1. Al6PtSr in P4/mmm: r2SCAN meta-GGA cell parameter a 4.330 Å, c-axis lattice parameter 8.513 Å